Simulation summary

[r2SCAN+rVV10] tetragonal Hf0.5Zr0.5O2 in P42/nmc with Gd at 6.25% and Ti at 3.12% of the cation sites and O vacancies at 1.56% of the O sites for charge neutrality, stress-free, one quasi-random Zr15Hf14Gd2TiO63 cell (remark: this method missed its lab check): energy difference from the polar Pca2_1 phase, E − E(Pca2_1) = 4.5 meV per formula unit
[r²SCAN] tetragonal (P42/nmc) Hf0.5Zr0.5O2 with Zn on 3.12% of the cation sites and compensating vacancies on 1.56% of the O sites, stress-free, one quasi-random Zr16Hf15ZnO63 cell (remark: the same calculation in r2SCAN+rVV10 missed its lab check): energy difference from the polar Pca2_1 phase, E − E(Pca2_1) = 36.3 meV per formula unit
[HSE06 on r2SCAN+rVV10 geometries] tetragonal P42/nmc phase of HfO2 with 4.69% of the O sublattice left vacant without charge compensation, stress-free, Hf32O61 cell (remark: the same calculation in r2SCAN+rVV10 missed its lab check): energy difference from the polar Pca2_1 phase, E − E(Pca2_1) = 64.0 meV per formula unit
[LDA] P21/c Hf0.5Zr0.5O2 co-doped with 6.25% Y and 6.25% Ga on the cation sublattice, charge-compensated by vacancies on 3.12% of O sites, stress-free, one quasi-random Hf14Zr14Y2Ga2O62 cell (remark: not checked against measurements): energy difference from the polar Pca2_1 phase, E − E(Pca2_1) = -25.5 meV per formula unit